Simulation summary

HSE06 on r2SCAN geometries predicts that an O atom (bonded to 2 Ga and 2 Zn; 3.43 Å from the defect) at an O vacancy (charge 0; the missing O was bonded to 2 In and 1 Ga; nearest metals Ga at 1.5 Å, In at 1.8 Å, In at 2.4 Å, Zn at 3.2 Å and Zn at 3.2 Å) in amorphous phase of InGaZnO4 (3 K/ps quench) (remark: such values missed their lab check; a learned potential made the glass) has an electric quadrupole coupling constant C_Q of the O-17 nucleus of 3.41 MHz.